Calculated properties

Task: estimate the HSE06 ΔSCF on r2SCAN+rVV10 geometries result for an N atom (bonded to 2 C and Hf) of intact adsorbed HfCp(NMe2)3 on clean Si(100)-p(2×2) surface with asymmetric dimers (coverage 0.85 per nm²) (remark: its lab check passed, but had no case like this; partly dissociated, with a bond stretched by over 18%).
Answer: N 1s binding energy (referenced to the vacuum level of the adsorbate-free surface, calibrated to one measured line) 403.30 eV

Task: estimate the r2SCAN result for HfO₂:Ga,Nb (12.5 and 12.5 cat%, respectively) in the monoclinic P21/c phase (stress-free, one quasi-random Hf24Ga4Nb4O64 cell).
Answer: mean static dielectric constant at fixed strain 20.1, lowest principal static κ at fixed strain 16.7, intermediate principal component of the static permittivity tensor (clamped) 20.8 and maximum principal value of the clamped static dielectric tensor (constant strain) 22.9